Task: estimate the HLE16 result for C14H16Cu2N8S4 [P-1] (at 1 GPa).
Answer: net spin moment 0.05 μB per atom

Task: estimate the WC result for CoPt2Ni [P4/mmm].
Answer: net spin moment 0.80 μB per atom

Q: What does revTPSS give for CoCu [Pm3̄m, no. 221]?
A: The net spin moment is 0.80 μB per atom.

Q: What does TM give for MnO4 [P2/m] (spins ferromagnetic)?
A: The net spin moment is 0.20 μB per atom.

Q: What does DFT (r2SCAN) give for KCdCrBr6 [P312] (+1% biaxial strain in the (0001) plane)?
A: The net spin moment is 0.33 μB per atom.

Q: What does WC give for CoNi4Cu3 [P2/m] (+2% biaxial strain in the (001) plane)?
A: The net spin moment is 0.43 μB per atom.

Task: estimate the r²SCAN-L result for Au₂MnGeSe₄ [I4̄2m, no. 121].
Answer: net spin moment 0.62 μB per atom

Task: estimate the DFT (r2SCAN) result for IrMn₇ [Fm3̄m, no. 225].
Answer: net spin moment 3.47 μB per atom

Q: What does TASK give for MoSbF₆ [P3̄, no. 147] (remark: not the ground state)?
A: The net spin moment is 0.37 μB per atom.

Task: estimate the hybrid DFT (HSE06) result for CaReF₆ [R3̄, no. 148] (uniaxial strain ∥ [0001]: -2.4%).
Answer: net spin moment 0.38 μB per atom

Task: estimate the DFT (PBEsol) result for YFe₄Cu₃O₁₂ [Im3̄, no. 204] (two-up, two-down spin sequence) (remark: doubtful).
Answer: net spin moment 0.00 μB per atom

Q: What does DFT (r2SCAN) give for MnSi₆ [Cmcm, no. 63] (constrained to the MnAl₆ lattice)?
A: The net spin moment is 0.38 μB per atom.

Q: What does PBEsol+U give for defect chalcopyrite manganese gallium selenide (moments alternating up-down-up-down)?
A: The net spin moment is 0.00 μB per atom.

Q: What does DFT (PBEsol) give for FePdSb [P4/nmm, no. 129] (moments alternating up-down-up-down)?
A: The net spin moment is 0.00 μB per atom.

Q: What does WC give for FeCo2Al4 [I4/mmm]?
A: The net spin moment is 0.00 μB per atom.

Task: estimate the AM05 result for TaRuCoAl [Pmmm, no. 47].
Answer: net spin moment 0.14 μB per atom